ordered HfMo0.5W0.5O5 [Cm]
functional: LAK
remark: doubtful: it includes the strain energy of another functional's geometry
mixing enthalpy with respect to Pm HfMoO5 and Pm HfWO5: 1.345 meV per atom